Compound & Space group & System & Theory & Result \\
\hline
triclinic Mg$_2$B$_2$O$_5$ & - & - & HSE06 & HSE06 lattice thermal conductivity in the a direction at room temperature from the phonon BTE 10.09 W/(m K); lattice thermal conductivity along the b axis at room temperature from the Boltzmann transport equation with HSE06 9.09 W/(m K); κ$_L$ along c at room temperature (HSE06, phonon BTE) 8.95 W/(m K); κ-weighted median phonon MFP (HSE06, BTE, 300 K) 28.3 nm; average isotopically pure lattice thermal conductivity at room temperature (BTE, HSE06) 9.62 W/(m K); four-phonon scattering fraction for heat-carrying phonons at room temperature (BTE, HSE06) 9.1 % \\
Sr$_3$Al$_3$N$_5$ & P$\bar{1}$ & - & r2SCAN & E$_f$ -1.29 eV per atom \\
ZnInAsSe & Pmn2$_1$ & temperature: 300, grain: 20 & Boltzmann equation in the hybrid HSE06 & average κ$_L$ at room temperature (HSE06, BTE) 10.19 W/(m K); smallest principal value of the HSE06 BTE lattice thermal conductivity tensor at room temperature 9.77 W/(m K); ratio of maximum to minimum directional lattice thermal conductivity at room temperature from the Boltzmann transport equation with HSE06 1.07; mean relative phonon linewidth at room temperature (BTE, HSE06) 1.16 %; relative coherence contribution to the lattice thermal conductivity at room temperature (BTE, HSE06) 0.86 %; HSE06 mean lattice thermal conductivity κ$_{lat}$ at room temperature including boundary scattering in 20 nm grains 2.36 W/(m K) \\
Ni$_3$Cu$_5$ & Cmmm & - & OFR2 & density 9.44 g/cm3; total DOS at the Fermi energy 0.64 per eV per atom \\
BaMn$_2$Si$_2$O$_7$ & C2/c & - & r2SCAN+U & B$_0$ 67 GPa \\
Sc2N & R-3m & - & PBEsol & mean atomic volume 15.6 Å³ per atom \\
TlCuHfS$_3$ & Cmcm & - & Boltzmann equation in the hybrid HSE06 & mean fractional phonon linewidth ⟨Γ/ω⟩ at room temperature from HSE06 8.6 % \\
Sc$_5$SbSe$_4$ & C2/m & spin-orbit: if heavy & Eliashberg theory (on r2SCAN's linear response, with PBEsol's spin-orbit correction) & superconducting transition temperature from isotropic Eliashberg theory 3.6 K; anisotropic Eliashberg T$_c$ (r2SCAN, with any spin-orbit correction) 4.0 K; electron-phonon coupling parameter λ$_{el}$-ph 0.67; r2SCAN logarithmically averaged phonon energy ħω_log, with the spin-orbit coupling correction if any 14.2 meV; electronic heat capacity coefficient calculated with r2SCAN, after any correction for spin-orbit interaction 22.43 mJ/(mol K²); clean-limit London penetration depth (r2SCAN, with any spin-orbit correction) 60 nm \\